Calculated properties

At the PBE+D3 level, a 4H-Cu(0001) slab (space group P6₃/mmc) (t_film = 10.5 Å) shows a work function of 4.80 eV. Experiment gives Cu (Fm-3m) a work function of 4.5 eV (approximate). At the r²SCAN+rVV10 level, a sheet of hexagonal WS₂ (space group P6₃/mmc) (1L) shows a formation energy from the elements of -0.90 eV/atom. According to PBE, the (101̄0) surface plane of moncheite (PtTe₂) (t_film = 3.5 Å) has a surface energy per unit area of 0.25 J m-2. At the PBEsol level, a hexagonal AgLi₃(0001) slab (space group P6₃/mmc) (t_film = 7.0 Å) shows a work function of 3.45 eV.